Calculated properties

[r2SCAN meta-GGA] BiSb₃Se₄Te₂, point defect V_Sb (q = 0) (site 3 of 3) in a sheet, periodic cell with 20 atoms (remark: doubtful): work function = 5.84 eV
[MACE-MPA-0 (machine-learned potential)] HfTiN (Cmmm): lowest optical phonon at the zone centre (negative if imaginary) = 63.15 cm⁻¹
[DFT (PBEsol)] ZrTaAlC (P-6m2), Hf substituting for Zr, 12.5% Hf: lattice constant a = 3.156 Å, lattice constant c = 14.21 Å, mean distance from the doped site to its 3 nearest neighbours = 2.234 Å, change in volume per atom = -0.310 %
[PET-MAD-S 1.6+D3(BJ) (machine-learned potential)] ordered WS₁.₇₅Te₀.₂₅ (Cm): lowest optical phonon at the zone centre (negative if imaginary) = 118.3 cm⁻¹
[DFT (PBE)] PtFeNi6 (Fm-3m): density of states within about 0.4 eV of the Fermi level = 1.135 states/eV per atom, spin polarisation near the Fermi level = -57.18 %, largest spin moment on one atom = 2.946 μB
[r2SCAN+SOC] AuSn₂ (Fm3̄m), (111) slab, 7.7 Å slab (remark: doubtful: it includes the strain energy of another functional's geometry): surface energy = 0.33 J/m2
[revPBE] InGaAlP₃ (Cm), (010) slab, 8.0 Å slab: electron affinity = 3.92 eV
[PBE+D3] Cd₂SbPS₆ (Cm): formation energy = -0.37 eV/atom
[DFT (PBEsol)] LaAsTe (Pnma), point defect Laᵢ (q = 0), 24-atom host supercell, chemical potentials taken from the elemental phases: formation energy = 2.02 eV
[DFT (PBEsol)] Ca₃AsBr₃ (Pm3̄m): calculated band gap = 1.50 eV
[r2SCAN+D3(BJ)] WHf₃Se₈ (Pmm2), point defect Br_Se (site 2 of 4), sublattice concentration 1/16: substitution energy = -0.57 eV
[PET-MAD-S 1.6 (machine-learned potential)] RbC₈ (P6/mmm), (101̄0) slab, 17.2 Å slab: surface energy = 2.60 J/m2